Computed values

*SiFI3 → *SiFI2 + *I on the Co/Si-terminated CoSi2(110) facet by harmonic transition-state theory on r²SCAN+rVV10//rev-vdW-DF2 (remark: the same calculation in rev-vdW-DF2 missed its lab check on barriers) -> log10 of the forward rate constant in s⁻¹ (200 °C) 10.0, log10 of the forward rate constant in s⁻¹ (300 °C) 10.5, log10 of the forward rate constant in s⁻¹ (400 °C) 10.9, log10 of the backward rate constant in s⁻¹ (300 °C, per site at unit coverages) -4.7, log10 of the reaction probability per collision from the gas (300 °C) 0.0